| Compound | Space group | Method | Electron band mass [m_e] |
|---|---|---|---|
| K2CdBr2Cl2 | C2/m | r²SCAN | 0.41 |
| Ca$_{3}$BeN$_{2}$O | P4/mmm, no. 123 | GGA-PBEsol | 0.34 |